Simulation summary

- NbIr (P21/m), (001) surface, 9.8 Å film: GGA-PBEsol surface energy 2.46 J m-2
- Li₄UO₅(110) surface (I4/m), 18.9 Å thick layer: HSE surface energy 0.48 J m-2
- Nb₂MoCo(110) surface (P4/mmm), 4.5 Å thick layer: GGA-PBEsol surface energy 2.41 J m-2
- MgZrO₃(11-20) surface (R-3), 10.7 Å thick layer: HSE surface energy 1.57 J m-2
- NbSiC₂(100) surface (Pmn2₁), 7.9 Å thick layer: HSE (remark: doubtful: it includes the strain energy of another functional's geometry) surface energy 1.91 J m-2
- ScPd₆Ga₂(110) surface (C2/m), 7.7 Å thick layer: GGA-PBEsol surface energy 1.55 J m-2
- Pb₅STe₄(010) surface (C2/m), 6.7 Å thick layer: GGA-PBEsol surface energy 0.51 J m-2
- Ga2Al3O8 (C2/m), (110) surface, 14.5 Å film: HSEsol (remark: doubtful: it includes the strain energy of another functional's geometry) surface energy 1.81 J m-2
- TaPd2Cu (P4/mmm), (110) surface, 6.0 Å film: rev-vdW-DF2 (remark: doubtful: it includes the strain energy of another functional's geometry) surface energy 2.13 J m-2
- YScSb(100) surface (P4/nmm), 6.4 Å thick layer: HSE (remark: doubtful: it includes the strain energy of another functional's geometry) surface energy 1.22 J m-2
- Sr₂MgSn(110) surface (Fm-3m), 11.3 Å thick layer: HISS (remark: doubtful: it includes the strain energy of another functional's geometry) surface energy 0.55 J m-2
- La₂Rh₃Zn(10-10) surface (P6₃/mmc), 14.5 Å thick layer: PET-OMat-S (machine-learned potential) surface energy 1.07 J m-2
- Pt3Ag2 (I4/mmm), (101) surface, 8.3 Å film: r²SCAN surface energy 1.51 J m-2
- YScCSe (R3m), (11-20) surface, 5.4 Å film: HISS (remark: doubtful: it includes the strain energy of another functional's geometry) surface energy 1.50 J m-2
- Nb₄GaSb₂(101) surface (I4/mcm), 6.7 Å thick layer: r²SCAN surface energy 1.81 J m-2
- Cs₃BP₂(110) surface (C2/c), 13.2 Å thick layer: r²SCAN surface energy 0.20 J m-2
- V₂Pd₃(110) surface (I4/mmm), 5.7 Å thick layer: GGA-PBEsol surface energy 2.35 J m-2
- Ti₃SiC(001) surface (Pnma), 5.9 Å thick layer: HISS (remark: doubtful: it includes the strain energy of another functional's geometry) surface energy 2.64 J m-2
- Ti₂SnN(11-20) surface (R3m), 4.6 Å thick layer: r²SCAN surface energy 1.61 J m-2
- AuSnInSe₃(110) surface (Cmcm), 11.5 Å thick layer: HSE surface energy 0.27 J m-2
- Sr₂PdO₃(010) surface (Immm), 8.0 Å thick layer: PET-OMAD-S (machine-learned potential) surface energy 1.19 J m-2
- WCr (P4/nmm), (001) surface, 6.0 Å film: r²SCAN surface energy 4.03 J m-2
- MgScIr2Ga2 (P-3m1), (11-20) surface, 6.5 Å film: HSE12 (remark: doubtful: it includes the strain energy of another functional's geometry) surface energy 1.77 J m-2
- HfTi₂Sb(110) surface (Cmcm), 7.6 Å thick layer: LDA (remark: doubtful: it includes the strain energy of another functional's geometry) surface energy 2.27 J m-2